tetragonal InHg<sub>2</sub>AgS<sub>4</sub> (I-42m, No. 121) / HSE06 + SOC / thermopower S (undoped, T = 600 K) -561 μV K⁻¹ / thermopower S (undoped, T = 900 K) -361 μV K⁻¹
orthorhombic Ni<sub>4</sub>Zr<sub>3</sub>Ge<sub>4</sub> (Immm, No. 71) / HSE06 + SOC / thermoelectric power of the undoped crystal parallel to the a axis at 300 K 13 μV K⁻¹ / thermoelectric power of the undoped crystal parallel to the a axis at 600 K 23 μV K⁻¹ / thermoelectric power of the undoped crystal parallel to the a axis at 900 K 27 μV K⁻¹ / undoped b-axis Seebeck coefficient at 300 K 27 μV K⁻¹ / undoped b-axis Seebeck coefficient at 600 K 40 μV K⁻¹ / undoped b-axis Seebeck coefficient at 900 K 36 μV K⁻¹
orthorhombic SnCdSbAs (I2<sub>1</sub>2<sub>1</sub>2<sub>1</sub>, No. 24) / r²SCAN + SOC (remark: The undoped crystal's own electrons and holes change the coefficient by 10 μV/K or more up to 10¹⁹ per cm³ at 300 K, up to 10¹⁹ at 600 K and up to 10²⁰ at 900 K, and the second set's often at heavier doping and lower temperature too. Those values, of which some even have their sign reversed, hang on the gap, and on giving electrons and holes the same relaxation time. r2SCAN usually makes a gap too narrow. HSE06 gives these bands a gap of 0.01 eV) / thermoelectric power of the undoped crystal parallel to the a axis at 300 K -61 μV K⁻¹ / thermoelectric power of the undoped crystal parallel to the a axis at 600 K -70 μV K⁻¹ / thermoelectric power of the undoped crystal parallel to the a axis at 900 K -82 μV K⁻¹ / undoped b-axis Seebeck coefficient at 300 K -57 μV K⁻¹ / undoped b-axis Seebeck coefficient at 600 K -70 μV K⁻¹ / undoped b-axis Seebeck coefficient at 900 K -84 μV K⁻¹
rhombohedral In<sub>4</sub>CdAs<sub>4</sub>Se (R3m, No. 160) / r²SCAN + SOC (remark: The undoped crystal's own electrons and holes change the coefficient by 10 μV/K or more up to 10¹⁸ per cm³ at 300 K, up to 10¹⁹ at 600 K and up to 10²⁰ at 900 K, and the second set's often at heavier doping and lower temperature too. Those values, of which some even have their sign reversed, hang on the gap, and on giving electrons and holes the same relaxation time. r2SCAN usually makes a gap too narrow. HSE06 gives these bands a gap of 0.35 eV) / thermopower S (undoped, T = 300 K) -120 μV K⁻¹ / thermopower S (undoped, T = 600 K) -106 μV K⁻¹ / thermopower S (undoped, T = 900 K) -102 μV K⁻¹
rhombohedral SbSiSe<sub>3</sub> (R-3, No. 148) / HSE06 + SOC / thermoelectric power of the undoped crystal parallel to the a axis at 600 K -569 μV K⁻¹ / thermoelectric power of the undoped crystal parallel to the a axis at 900 K -340 μV K⁻¹ / Seebeck coefficient S<sub>c</sub> of the undoped material at 600 K 314 μV K⁻¹ / Seebeck coefficient S<sub>c</sub> of the undoped material at 900 K 284 μV K⁻¹
trigonal CdHgS<sub>2</sub> (P3m1, No. 156) / HSE06 + SOC / thermoelectric power of the undoped crystal parallel to the a axis at 900 K -469 μV K⁻¹ / Seebeck coefficient S<sub>c</sub> of the undoped material at 900 K -553 μV K⁻¹
orthorhombic IrSbSe (Pca2<sub>1</sub>, No. 29) / HSE06 + SOC / thermopower S (undoped, T = 900 K) 47 μV K⁻¹
Bi3AsS6 (Cmc21) / HSE06 + SOC / thermopower S (undoped, T = 900 K) 31 μV K⁻¹